Q: What does rev-vdW-DF2 give for SiH2F2 adsorbed on Ni/Si-terminated NiSi(111)?
A: The F–Si bond distance in the adsorbate is 1.60 Å and the max. Si-H bond length (adsorbate) is 1.49 Å.